{"formula": "non-crystalline In–Ga–Zn oxide with [In]:[Ga]:[Zn] = 5:1:6", "case": "Zn atom (bonded to 4 O at 1.91 to 2.10 Å), defect-free, melt-quenched sample 1", "xc": "r²SCAN with semicore states", "remark": "such values missed their lab check; a learned potential made the glass", "⁶⁷Zn quadrupole coupling C_Q (eQV_zz/h) [MHz]": 22.9}
{"formula": "InGaZnO4 (amorphous)", "case": "O atom (neighbours Ga at 1.97 Å (which has 4 O), Zn at 2.03 Å (5 O), In at 2.09 Å (5 O), In at 2.33 Å (4 O); 2.39 Å from the defect) at an O vacancy (charge 0; the missing O was bonded to 1 In, 2 Ga and 1 Zn; nearest metals In at 1.6 Å, Zn at 2.0 Å, Ga at 2.3 Å, Ga at 2.5 Å and Ga at 2.8 Å)", "xc": "r2SCAN", "remark": "not checked against measurements; a learned potential made the glass; with the core hole its sign may differ", "initial-state O 1s core-level binding energy shift relative to the O average in the defect-free film [eV]": 0.10, "initial-state contribution to the O 1s binding energy shift, referenced to the same atom with no defect present [eV]": 0.74}
{"formula": "amorphous In-Ga-Zn oxide (In:Ga:Zn = 4:2:3)", "case": "In atom (with a share of the trapped electrons; neighbours O at 2.08, 2.11 and 2.13 Å; nearest metal Zn at 2.63 Å; 3.43 Å from the defect) at interstitial H (charge -1; as a hydroxyl; nearest metals Zn at 2.3 Å, Zn at 2.3 Å, Zn at 2.5 Å, In at 2.7 Å and In at 3.1 Å)", "xc": "HSE06 ΔSCF on r²SCAN geometries", "remark": "not checked against measurements; a learned potential made the glass; it may ionize in a larger cell; metals trap two of the electrons, and in HSE06 such forms are almost never as stable as charge +1; without the cell's charged background, about 0.2 eV higher per unit of positive charge", "In 3d BE shift vs. mean In BE of the defect-free film [eV]": -1.01}
{"formula": "atomic H on the stepped Mo(321) surface", "case": "1.8 H atoms per nm², energetically preferred site", "xc": "rev-vdW-DF2", "maximal displacement magnitude among host atoms [angstrom]": 0.08, "deformation energy E_def of the host lattice [eV]": 0.05}